With r2SCAN+SOC, we obtain for orthorhombic ordered Hg$_{0.4}$Zn$_{0.6}$S (Imm2, #44) a calculated band gap of 1.00 eV. With HSE06 hybrid DFT, we obtain for a (001) thin film of nickel phosphide (Ni$_{3}$P) (film thickness ~10 Å) a calculated band gap of 0.00 eV.